Simulation summary

According to rev-vdW-DF2, CH2CCO adsorbed on the Rh(111) surface has a d_min(C–Rh), adsorbate C to surface Rh of 2.03 angstrom, a r(C–H) within the adsorbate of 1.10 angstrom, a length of the longest C-C bond within the adsorbed species of 1.46 angstrom and a r(C–O) within the adsorbate of 1.21 angstrom.